At the N12-SX level, a neutral Se vacancy (V_Se) (site 4 of 4) in Pt1 S2 Se4 Sn2 (space group P3m1) (36-site supercell) shows a calculated widest gap in the density of states around EF of 0.609 eV and a calculated energy gap between occupied and unoccupied states of 0.609 eV.